Calculations on initially unpassivated TiN(100) with chlorine adsorbed to an areal density of 1.4 atoms/nm² (0.71 nm² supercell) with r²SCAN+rVV10 (remark: from a provisional projection) yield an average ICOHP of the Cl-Ti bonds for added Cl coordinated to 1 Ti of -3.92 eV and a mean ICOBI per Cl–Ti bond, added Cl with 1 Ti neighbours of 0.70.
With r²SCAN+rVV10, we obtain for initially bare anatase TiO2(101), after adsorbing 2.6 HCl per nm² (1.16 nm² cell) (remark: from a provisional projection) an average ICOHP of the Cl-Ti bonds for added Cl coordinated to 1 Ti of -4.19 eV and a mean ICOBI per Cl–Ti bond, added Cl with 1 Ti neighbours of 0.86.